First-principles data

Mo2SSe3 (space group P3m1) was studied in PBE+D3(BJ), where its computed smallest direct gap equals 1.208 eV. HfSi2O6 (space group C222) was studied in GGA-PBEsol, where its formation energy equals -2.89 eV per atom.